Simulation summary

- Zn₆Au₂CuNb₃ [Cmmm], ε_[010] = -3.6%, uniaxial: CHGNet 0.3.0 (machine-learned potential) cell volume per atom 15.7 Å^3/atom